Task: estimate the r²SCAN+rVV10+SOC result for TaW2Mo (space group C2/m).
Answer: mean density of states in a window of roughly ±0.2 eV centred on EF 0.341 states/eV per atom and average band velocity magnitude at EF 7.512 10⁵ m/s